We ran rVV10 on monoclinic ordered W0.5Mo0.5STe in Pm (remark: doubtful: it includes the strain energy of another functional's geometry) and found that its enthalpy of formation is -0.38 eV atom⁻¹.

We ran PET-MAD-S 1.6 (machine-learned potential) on monoclinic ordered AlP0.5Sb0.5 in Cm and found that its enthalpy of formation is -0.44 eV atom⁻¹.

When Va_Cu× (6-fold site) in hexagonal SrCu5 in P6/mmm ((0001) biaxial strain ε = +3%, 36-atom cell, Sr-rich limit) is calculated with r2SCAN (remark: doubtful: it includes the strain energy of another functional's geometry), the defect formation enthalpy ΔH_f is 0.82 eV.

We ran LDA on the (11-20) surface of hexagonal VMoN2 in P-6m2 (film thickness 8.5 Å) and found that its DOS within ~0.2 eV of E_F is 0.466 states/eV per atom.

We ran r2SCAN on a neutral Al vacancy (site 2 of 2) in InAl2GaO6 in R3 (40-atom cell, from the pure elements) and found that its defect formation enthalpy ΔH_f is 12.67 eV.

We ran PET-OMat-S (machine-learned potential) on the (110) surface of tetragonal ordered Hg0.5Mg0.5S in P4/mmm (film thickness 10.7 Å) and found that its γ_surf is 0.21 J/m².

We ran PET-OMat-S (machine-learned potential) on tetragonal ordered ZnS0.8Te0.2 in I-4m2 and found that its incompressibility is 62 GPa.

We ran PET-MAD-S 1.6 (machine-learned potential) on Zr_i× in alpha-Zr in P63/mmc (36-atom host supercell, chemical potentials taken from the elemental phases) and found that its defect formation enthalpy ΔH_f is 3.95 eV.

We ran PBEsol on Va_O× in rhombohedral InCu3O2 in R-3m (24-atom host supercell, chemical potentials taken from the elemental phases) and found that its defect formation enthalpy ΔH_f is 2.08 eV.

We ran PBE on the (11-20) surface of GaAlN2 in R3m (6.3 Å film) and found that its ionisation energy is 5.73 eV.

When Ge_P in trigonal Ga2NP in P3m1 (substituted fraction x = 1/9) is calculated with PET-MAD-S 1.6 (machine-learned potential), the substitution energy is 2.11 eV.

When a sheet of r-BN (4-layer-thick film) is calculated with r2SCAN+rVV10, the orientationally averaged effective hole mass (harmonic average) is 1.134 m_e.

When Va_P× (next to 2 B) in monoclinic Al5B2P7 in Cm (28-atom host supercell, chemical potentials taken from the elemental phases) is calculated with PET-OMat-S (machine-learned potential), the defect formation enthalpy ΔH_f is 3.76 eV.

We ran PBEsol on the (110) surface of cubic AlP (film thickness 17.4 Å) and found that its EA is 4.68 eV.

We ran r2SCAN on As_Ge (next to 3 Hf and 1 Sn) in rhombohedral SnHfGe2 in R3m (7.14% As-doped) (remark: doubtful: the average over energy may be far from the value at the Fermi level itself, and can even change the other way) and found that its DOS within ~0.4 eV of E_F is 0.189 states/eV per atom.

When the (001) surface of tetragonal γ-LiAlO2 (film thickness 7.9 Å) is calculated with PBE+D3(BJ), the ionisation energy is 6.28 eV.

We ran PBE on the (001) surface of CoGa2 in P4/mmm (22.8 Å film) and found that its workfunction is 4.17 eV.

When the (110) surface of cubic LiLu2Pt in Fm-3m (film thickness 7.2 Å) is calculated with PBEsol, the DOS within ~0.2 eV of E_F is 0.868 states/eV per atom.

When a sheet of In4S3Te3 in Cm (2 layers) is calculated with LDA (remark: doubtful), the EA is 5.49 eV.

When trigonal ordered CdS0.5Te0.375Se0.125 in P3m1 is calculated with Stillinger-Weber (force field), the arithmetic mean of the Voigt and Reuss shear moduli is 28.57 GPa, the polycrystalline Young's modulus (Hill) is 72.29 GPa, the c11 is 88.42 GPa, the c12 is 32.96 GPa, the c13 is 30.17 GPa and the c33 is 98.50 GPa.

When Al4InP3Sb2 in Cm is calculated with PBEsol, the ΔE_mix vs. Cm In5P3Sb2 and Cm Al5P3Sb2 is 12.84 meV per atom.

We ran MACE-MPA-0+D3(BJ) (machine-learned potential) on rhombohedral ScInGa2O6 in R3 and found that its atomic volume is 11.0 Å³/atom.

When Na3Au3Sb2 in R-3m is calculated with PET-MAD-S 1.6 (machine-learned potential), the enthalpy of formation is -0.42 eV atom⁻¹.

We ran LDA on the (110) surface of B2 NiAl in Pm-3m (12.1 Å film) and found that its DOS within ~0.2 eV of E_F is 0.425 states/eV per atom.